## MoPt2-type Pt<sub>2</sub>W, cadmium substitutional on tungsten, 1 in 9
HSE06 results
substitution energy: 1.0 eV

## WNb<sub>3</sub>Si<sub>2</sub>C<sub>6</sub> (space group P3m1, No. 156), tin substitutional on silicon (site 1 of 2), 1 in 6
PBEsol results
substitution energy: 1.3 eV

## Ga<sub>2</sub>Ni<sub>3</sub>Ba (space group P-1, No. 2), rubidium substitutional on barium, 1 in 4
PBEsol results
substitution energy: 1.7 eV

## Fe<sub>2</sub>Si (diiron silicide) (space group P-3m1, No. 164), palladium substitutional on silicon, 1 in 12
LDA results
remark: doubtful: it includes the strain energy of another functional's geometry
substitution energy: 2.5 eV

## Zn<sub>3</sub>MgSe<sub>4</sub> (space group P-43m, No. 215), tellurium substitutional on selenium, 1 in 16
optB88-vdW results
remark: doubtful: it includes the strain energy of another functional's geometry
substitution energy: 0.8 eV

## B11 AgTi (space group P4/nmm, No. 129), magnesium substitutional on titanium, 1 in 16
r²SCAN results
remark: doubtful
substitution energy: 0.7 eV

## InGaZnO<sub>4</sub> (IGZO) (space group R3m, No. 160), rhenium substitutional on zinc, 1 in 4
HSE06 results
remark: doubtful: it includes the strain energy of another functional's geometry
substitution energy: 5.3 eV

## Cd<sub>3</sub>MgSe<sub>2</sub>Te<sub>2</sub> (space group P3m1, No. 156), sulfur substitutional on selenium (site 1 of 4), 1 in 12
WC results
remark: doubtful: it includes the strain energy of another functional's geometry
substitution energy: -0.1 eV